DFT results

HISS run on Ge in P-62m finished: computed band gap = 0.00 eV
LDA run on ordered Sn0.5Ge0.25Si0.25 in Pmm2 finished: computed band gap = 0.00 eV